Calculated properties

Crystal & Space group & System & Theory & Specific surface energy [J/m²] \\
\hline
Ta2Cr3Si(20-21) surface & P63/mmc & no spin & r2SCAN & 3.41 \\